Simulation summary

Crystal  Space group  System  Functional  Remark  Result
1T-PtSe₂  -  freestanding sheet, 3 layers  PBEsol  -  work function 4.8 eV
1T-TiSe2  P-3m1  -  PBE+D3(BJ)  -  mean density of states in a window of roughly ±0.4 eV centred on EF 0.326 states/eV per atom
Te  -  thin (10-11)-oriented layer, about 10 Å thick, with Se for the outermost Te  HSE06+D3(BJ)  doubtful: the step to a band edge, which was taken from another method's bands, may not hold here  calculated electronic band gap 0.6 eV
ordered Sn₁.₅Si₁.₅N₄  Pm  -  r2SCAN  -  mean separation ⟨d⟩ between tin and its 4 closest neighbors 2.015 Å
AgP₂BiSe₆  R-3  freestanding sheet, 2 layers  PBE+D3(BJ)  -  valence band maximum below the vacuum level 5.4 eV
BiSbTe3  C2/m  -  PBE+D3(BJ)  -  lattice parameter a 20.21 Å; b-axis length 4.325 Å; unit-cell parameter c 7.505 Å; mass per unit volume 7.277 g/cc; average nearest-neighbor distance ⟨dNN⟩ 3.044 Å; conventional unit-cell parameter β 97.06 degrees
KBiF₆  Ia-3  point defect Cs_K, 1 in 4  PBE  -  lattice parameter a 10.86 Å; average bond length at the dopant site (6 nearest neighbors) 2.986 Å; relative change in mean atomic volume 5.512 %
Sc2Pt3Si2  Pbam  (010) surface, 8.7 Å film  PBE  -  work function 3.4 eV
Co₃Pt₅GeSi₇  Pm  point defect Al_Si (site 5 of 7), 14.3% Al  TPSS  -  mean density of states in a window of roughly ±0.4 eV centred on EF 0.245 states/eV per atom
BiSbSTe₂  Cm  -  r2SCAN  -  mean separation ⟨d⟩ between sulfur and its 3 closest neighbors 2.810 Å
PdNiSi₂  P2₁/m  (0 1 0) surface, 5.1 Å film  PBE  -  work function 4.6 eV
InGaPAs  R3m  (11-20) surface, 10.3 Å film  SCAN  -  electron affinity (EA) 4.1 eV